Formula, Space group, System, Theory, Remark, Result
Al2PAs, R3m, on the lattice of Ga2PAs, WC, -, calculated band gap 1.28 eV
Nb4CN3, C2/m, C2/m order, PET-MAD-S 1.6 (machine-learned potential), -, energy relative to the Pmm2 order 3.780 meV/atom
MgS₂Se₂Zn₃, P3m1, at 4 GPa, PBE+D3(BJ), -, hole mass (harmonic mean over directions) 0.360 m_e
SnSi₃ (tin silicide), P3m1, +3.6% [11̄00] uniaxial strain, r2SCAN meta-GGA, without LO-TO splitting, top optical phonon 462 cm⁻¹
Sc3InN4, P21/m, +0.75% uniaxial strain along [100], r2SCAN meta-GGA, -, longest distance from In to its first shell of neighbours 2.356 Å; mean transverse strain -0.155 %
TiSiC2, P3m1, -, PET-MAD-S 1.6 (machine-learned potential), -, bulk modulus 187 GPa
Ge₃N₈SiZn₄, P1, +2.4% [010] uniaxial strain, DFT (PBE), -, mean electron mass 0.21 electron masses
InGa₃S₄ (indium gallium sulfide), P3m1, -, PET-MAD-S 1.6+D3(BJ) (machine-learned potential), without LO-TO splitting, top optical phonon 353 cm⁻¹